Simulation summary

| Formula | Symmetry | Functional | Remark | Result |
|---|---|---|---|---|
| B2 calcium telluride | - | r²SCAN+rVV10 | elastically unstable | C11 131 GPa; C12 1.3 GPa; C44 -1.6 GPa |
| KRhNpSe3 | P21/m | r²SCAN+rVV10 | - | largest spin magnetic moment in an atom-centered sphere 3.41 Bohr magnetons |
| CeMg2Si2-type BaPd2As2 | - | r²SCAN | - | bulk elastic modulus 63 GPa |
| rhombohedral K3Y3HfSe8 | R-3m, #166 | r²SCAN+rVV10 | - | Hf-site Vzz 0.31 ×10²¹ V/m²; EFG asymmetry parameter η at the Hf site 0.00; Hf quadrupolar coupling constant CQ (absolute value) 25.5 MHz; highest pure quadrupole resonance frequency of hafnium 5.46 MHz |